First-principles data

SrTiO3 (space group Pm-3m) (cubic perovskite structure, in tension along [100], other stresses relaxed) was studied in r²SCAN (remark: in r2SCAN the structure is unstable, or nearly so, even before it's strained), where its transverse strain along [010] at 1% tensile strain equals -0.2 %, its transverse strain along [010] at 2.5% tensile strain equals -0.6 %, its transverse strain along [010] at 5% tensile strain equals -1.1 %, its transverse strain along [010] at 7.5% tensile strain equals -1.5 %, its transverse strain along [010] at 10% tensile strain equals -1.9 % and its transverse strain along [010] at 12.5% tensile strain equals -2.3 %.
Within r²SCAN, an ordered alloy with boron at a site fraction x = 1/8 on the gallium sublattice of gallium(III) arsenide (space group F-43m) (F-43m Ga7BAs8 cell, zero net charge, [111] tensile loading, transverse and shear stresses relaxed) is found to have a transverse strain along [1-10] at 1% tensile strain of -0.2 %, a transverse strain along [1-10] at 2.5% tensile strain of -0.4 %, a transverse strain along [1-10] at 5% tensile strain of -0.8 %, a transverse strain along [1-10] at 7.5% tensile strain of -1.0 %, a transverse strain along [1-10] at 8.8% tensile strain of -1.1 % and a transverse strain along [1-10] at 10% tensile strain of -1.2 %.
indium(III) phosphide (space group F-43m) (under [100] uniaxial compressive stress) was studied in r²SCAN, where its ε_trans (⊥ load, ⊥ [010]) at ε_axial = −12% equals 4.7 %, its ε_trans (⊥ load, ⊥ [010]) at ε_axial = −14% equals 5.6 %, its ε_trans (⊥ load, ⊥ [010]) at ε_axial = −16% equals 6.5 %, its ε_trans (⊥ load, ⊥ [010]) at ε_axial = −18% equals 7.3 %, its ε_trans (⊥ load, ⊥ [010]) at ε_axial = −20% equals 8.2 % and its ε_trans (⊥ load, ⊥ [010]) at ε_axial = −22% equals 9.1 %.
Within r²SCAN, nickel monoaluminide (space group Pm-3m) (relaxed [100] tensile loading at a fixed hydrostatic pressure of 4 GPa, with the pressurized crystal as the stress and strain reference) is found to have a transverse strain along [010] at 1% tensile strain of -0.4 %, a transverse strain along [010] at 2.5% tensile strain of -1.0 %, a transverse strain along [010] at 5% tensile strain of -1.9 %, a transverse strain along [010] at 7.5% tensile strain of -2.9 %, a transverse strain along [010] at 10% tensile strain of -3.8 % and a transverse strain along [010] at 12.5% tensile strain of -4.7 %.
Within r²SCAN, an ordered alloy with magnesium at a site fraction x = 1/16 on the silicon sublattice of elemental silicon (space group Fd-3m) (F-43m Si15Mg cell, zero net charge, [111] tensile loading, transverse and shear stresses relaxed) is found to have a transverse strain along [1-10] at 15% tensile strain of -3.0 %, a transverse strain along [1-10] at 17.5% tensile strain of -3.3 % and a transverse strain along [1-10] at 20% tensile strain of -3.4 %.
Within r²SCAN, magnesia (space group Fm-3m) ([110] tensile deformation with full transverse and shear relaxation) (remark: past the first instability in r2SCAN) is found to have a transverse strain along [001] at 32.5% tensile strain of -8.0 %.
Within r²SCAN, lanthanum(III) oxide (space group P-3m1) (A-type structure, in tension along [10-10], other stresses relaxed) is found to have a transverse strain along [-12-10] at 1% tensile strain of -0.6 %, a transverse strain along [-12-10] at 2.5% tensile strain of -1.5 %, a transverse strain along [-12-10] at 5% tensile strain of -2.8 %, a transverse strain along [-12-10] at 7.5% tensile strain of -4.0 %, a transverse strain along [-12-10] at 10% tensile strain of -5.1 % and a transverse strain along [-12-10] at 12.5% tensile strain of -6.0 %.
An ordered alloy with yttrium at a site fraction x = 1/8 on the aluminum sublattice of aluminium nitride (space group P63mc) (wurtzite phase, neutral Al7YN8 cell with P3m1 symmetry, under uniaxial tensile stress in the [0001] direction) was studied in r²SCAN, where its transverse strain along [2-1-10] at 13.8% tensile strain equals -2.1 % and its transverse strain along [2-1-10] at 15% tensile strain equals -2.1 %.
Within r²SCAN, cobalt disilicide (space group Fm-3m) (CaF2 prototype, tensile axis ∥ [110], all other σij = 0) (remark: past the first instability in r2SCAN) is found to have a transverse strain perpendicular to the loading direction and to [001] at 15% tensile strain of -0.6 %, a transverse strain perpendicular to the loading direction and to [001] at 16.2% tensile strain of -1.0 %, a transverse strain perpendicular to the loading direction and to [001] at 16.9% tensile strain of -2.6 %, a transverse strain perpendicular to the loading direction and to [001] at 17.2% tensile strain of -3.2 % and a transverse strain perpendicular to the loading direction and to [001] at 17.5% tensile strain of -11.2 %.
gallium(III) nitride (space group P63mc) (B4 structure, tensile axis ∥ [2-1-10], uniaxial stress state) was studied in r²SCAN, where its transverse strain along [0001] at 27.5% tensile strain equals -5.2 %.
Within r²SCAN, wolfram (space group Im-3m) (under [111] uniaxial compressive stress) (remark: past the first instability in r2SCAN) is found to have an ε_trans (⊥ load, ⊥ [1-10]) at ε_axial = −18% of 5.6 %, an ε_trans (⊥ load, ⊥ [1-10]) at ε_axial = −20% of 6.5 %, an ε_trans (⊥ load, ⊥ [1-10]) at ε_axial = −22% of 7.8 %, an ε_trans (⊥ load, ⊥ [1-10]) at ε_axial = −24% of 8.7 %, an ε_trans (⊥ load, ⊥ [1-10]) at ε_axial = −26% of 9.7 % and an ε_trans (⊥ load, ⊥ [1-10]) at ε_axial = −28% of 10.9 %.
ruthenium monoaluminide (space group Pm-3m) (under [110] uniaxial compressive stress) was studied in r²SCAN (remark: run without spin, though a magnetic state lies lower at the highest stress; past the first instability in r2SCAN), where its [001] lateral strain at a longitudinal compressive strain of 12% equals 7.1 %, its [001] lateral strain at a longitudinal compressive strain of 14% equals 9.1 %, its [001] lateral strain at a longitudinal compressive strain of 15% equals 10.2 % and its [001] lateral strain at a longitudinal compressive strain of 16% equals 11.4 %.
LiNbO3 (space group R3c) (LiNbO3-type structure, in tension along [10-1-1], other stresses relaxed) was studied in r²SCAN, where its transverse strain along [-12-10] at 11.2% tensile strain equals -1.8 % and its transverse strain along [-12-10] at 12.5% tensile strain equals -1.7 %.
Within r²SCAN, gallia (space group C2/m) (isostructural with β-Ga2O3, a > c > b, 104° between a and c, [100] tensile strain under uniaxial stress conditions) is found to have a transverse strain perpendicular to the loading direction and to [010] at 1% tensile strain of -0.3 %, a transverse strain perpendicular to the loading direction and to [010] at 2.5% tensile strain of -0.8 %, a transverse strain perpendicular to the loading direction and to [010] at 5% tensile strain of -1.5 %, a transverse strain perpendicular to the loading direction and to [010] at 7.5% tensile strain of -2.1 %, a transverse strain perpendicular to the loading direction and to [010] at 8.8% tensile strain of -2.3 % and a transverse strain perpendicular to the loading direction and to [010] at 10% tensile strain of -2.5 %.
GaP (space group F-43m) (in tension along [100], other stresses relaxed) was studied in r²SCAN, where its transverse strain along [010] at 30% tensile strain equals -4.4 %, its transverse strain along [010] at 32.5% tensile strain equals -4.8 %, its transverse strain along [010] at 35% tensile strain equals -5.2 % and its transverse strain along [010] at 37.5% tensile strain equals -5.9 %.
Within r²SCAN, SiO2 (space group P3121) (α-quartz structure, in compression along [0001], other stresses relaxed) is found to have a [2-1-10] lateral strain at a longitudinal compressive strain of 0.8% of 0.1 %, a [2-1-10] lateral strain at a longitudinal compressive strain of 2% of 0.3 %, a [2-1-10] lateral strain at a longitudinal compressive strain of 4% of 0.7 %, a [2-1-10] lateral strain at a longitudinal compressive strain of 6% of 1.3 %, a [2-1-10] lateral strain at a longitudinal compressive strain of 8% of 2.1 % and a [2-1-10] lateral strain at a longitudinal compressive strain of 10% of 3.0 %.
aluminium (space group Fm-3m) (under [110] uniaxial compressive stress) was studied in r²SCAN (remark: past the first instability in r2SCAN), where its ε_trans (⊥ load, ⊥ [001]) at ε_axial = −25% equals 12.0 %.
Within r²SCAN, germanium (space group Fd-3m) ([110] tensile deformation with full transverse and shear relaxation) is found to have a transverse strain along [001] at 1% tensile strain of -0.3 %, a transverse strain along [001] at 2.5% tensile strain of -0.9 %, a transverse strain along [001] at 5% tensile strain of -1.8 %, a transverse strain along [001] at 7.5% tensile strain of -2.7 %, a transverse strain along [001] at 10% tensile strain of -3.8 % and a transverse strain along [001] at 12.5% tensile strain of -4.8 %.
Within r²SCAN, carbon (space group Fd-3m) ([100] tensile deformation with full transverse and shear relaxation) is found to have a transverse strain perpendicular to the loading direction and to [010] at 15% tensile strain of -0.3 %, a transverse strain perpendicular to the loading direction and to [010] at 17.5% tensile strain of -0.2 %, a transverse strain perpendicular to the loading direction and to [010] at 20% tensile strain of 0.1 %, a transverse strain perpendicular to the loading direction and to [010] at 22.5% tensile strain of 0.4 %, a transverse strain perpendicular to the loading direction and to [010] at 25% tensile strain of 0.7 % and a transverse strain perpendicular to the loading direction and to [010] at 27.5% tensile strain of 1.1 %.
elemental iron (space group Im-3m) ([100] tensile deformation with full transverse and shear relaxation) was studied in GGA-PBEsol, where its transverse strain perpendicular to the loading direction and to [010] at 1% tensile strain equals -0.4 %, its transverse strain perpendicular to the loading direction and to [010] at 2.5% tensile strain equals -0.9 %, its transverse strain perpendicular to the loading direction and to [010] at 5% tensile strain equals -1.7 %, its transverse strain perpendicular to the loading direction and to [010] at 7.5% tensile strain equals -2.5 %, its transverse strain perpendicular to the loading direction and to [010] at 10% tensile strain equals -3.3 % and its transverse strain perpendicular to the loading direction and to [010] at 12.5% tensile strain equals -4.1 %.
Within r²SCAN, tantalum metal (space group Im-3m) ([110] tensile deformation with full transverse and shear relaxation) is found to have a transverse strain along [001] at 1% tensile strain of -0.5 %, a transverse strain along [001] at 2.5% tensile strain of -1.1 %, a transverse strain along [001] at 5% tensile strain of -2.3 % and a transverse strain along [001] at 7.5% tensile strain of -3.9 %.
Within r²SCAN, tantalum mononitride (space group Fm-3m) ([111] tensile deformation with full transverse and shear relaxation) (remark: in r2SCAN the structure is unstable, or nearly so, even before it's strained) is found to have a transverse strain perpendicular to the loading direction and to [1-10] at 45% tensile strain of -8.4 %, a transverse strain perpendicular to the loading direction and to [1-10] at 47.5% tensile strain of -8.5 %, a transverse strain perpendicular to the loading direction and to [1-10] at 50% tensile strain of -8.6 %, a transverse strain perpendicular to the loading direction and to [1-10] at 52.5% tensile strain of -8.7 %, a transverse strain perpendicular to the loading direction and to [1-10] at 55% tensile strain of -8.7 % and a transverse strain perpendicular to the loading direction and to [1-10] at 57.5% tensile strain of -8.8 %.
Within r²SCAN, titanium mononitride (space group Fm-3m) (relaxed [111] tensile loading at a fixed hydrostatic pressure of 8 GPa, with the pressurized crystal as the stress and strain reference) is found to have a transverse strain perpendicular to the loading direction and to [1-10] at 15% tensile strain of -2.9 % and a transverse strain perpendicular to the loading direction and to [1-10] at 17.5% tensile strain of -3.3 %.
Within r²SCAN, lithium metatantalate (space group R3c) (structure type LiNbO3, compressive load ∥ [10-10], other σij = 0) is found to have an ε_trans (⊥ load, ⊥ [-12-10]) at ε_axial = −12% of 3.9 %, an ε_trans (⊥ load, ⊥ [-12-10]) at ε_axial = −14% of 4.6 % and an ε_trans (⊥ load, ⊥ [-12-10]) at ε_axial = −16% of 5.4 %.